BEEF-vdW gives SrMg2As2 (space group I4/mmm) a computed electronic band gap of 0.66 eV.